1. Ca3MoO6 (space group R-3): r2SCAN ρ 3.76 g/cm3, ΔE vs. competing phases -1 meV atom⁻¹, cohesive energy Ec 5.83 eV atom⁻¹
2. PbLuCuS3 (space group Cmcm): rev-vdW-DF2 ρ 7.22 g/cm3, ΔE vs. competing phases -16 meV atom⁻¹ [lab value: PbLuCuS3 (phase not stated): density 7.124 g/cm³ (orthorhombic, calculated from X-ray cell)]